First-principles data

MgSc$_{2}$S$_{4}$(100) with a SrTiO$_{3}$(100) overlayer | r2SCAN+rVV10 | W$_{sep}$: 1.05 J/m^2 | shortest interfacial contact distance: 2.09 Å | interface dipole (ID): -1.57 eV
Pnma CaZrO3(100) on Pm-3m PbTiO3(110), fit 2 | r2SCAN+rVV10 | W$_{sep}$: 2.76 J/m^2 | shortest interfacial contact distance: 1.91 Å | interface dipole (ID): 0.388 eV
BiOCl(001) with a Fe(110) overlayer, lattice match 2 | r2SCAN+rVV10 (remark: this method failed a lab check: work of separation) | W$_{sep}$: 0.666 J/m^2
GaSb(110) with an AgInS$_{2}$(101) overlayer | r2SCAN+rVV10 | W$_{sep}$: 0.692 J/m^2 | shortest interfacial contact distance: 2.37 Å | interface dipole (ID): 0.690 eV
Fe$_{2}$O$_{3}$(0001) with an Al(111) overlayer | r2SCAN+rVV10 (remark: this method failed a lab check: work of separation) | W$_{sep}$: 2.75 J/m^2
BaHI(001) with a NaBr(100) overlayer | r2SCAN+rVV10 | W$_{sep}$: 0.155 J/m^2 | shortest interfacial contact distance: 3.62 Å | interface dipole (ID): -0.370 eV
TlCl(100) with a KF(100) overlayer | r2SCAN+rVV10 | W$_{sep}$: 0.202 J/m^2 | shortest interfacial contact distance: 2.78 Å | interface dipole (ID): -0.294 eV
Lu$_{2}$O$_{3}$(100) with a BaSiF$_{6}$(10$\bar{1}$0) overlayer | r2SCAN+rVV10 | W$_{sep}$: 1.20 J/m^2 | shortest interfacial contact distance: 2.22 Å | interface dipole (ID): -1.29 eV